LiMg<sub>2</sub>Ir<sub>3</sub>Ni<sub>3</sub>Ga<sub>3</sub> in Imm2, #44; r²SCAN; mean distance from Li to its 8 nearest neighbours: 2.522 Å
Sc<sub>6</sub>LiCd<sub>2</sub>Ga<sub>3</sub> in Immm, #71; r²SCAN; mean distance from Li to its 8 nearest neighbours: 2.940 Å